{"compound": "Ba3Hf2O7", "space_group": "I4/mmm", "system": "Y substituting for Ba (9-fold site), 1 in 6", "method": "MACE-MPA-0 (machine-learned potential)", "energy of substitution [eV]": -0.23}
{"compound": "tetragonal La2Ru3RhGe4", "space_group": "P-4m2, No. 115", "system": "neutral La vacancy, 30 atoms per supercell", "method": "HSE06", "mean density of states in a window of roughly ±0.4 eV centred on EF [states/eV per atom]": 0.360}